Crystal, Space group, Case, Functional, Result, measured
Na2MoO4, Fd-3m, -1% uniaxial strain along [001], r2SCAN meta-GGA, low-frequency dielectric constant 6, "unstrained Na2MoO4 (α, Fd-3m): static permittivity = 4.1 (ceramic, at 13.394 GHz, sintered at 660 °C)"
hexagonal ordered Si0.5Sn0.5, P6_3mc, -, DFT-LDA, total-energy difference E − E_Pm 0.44 meV per atom, -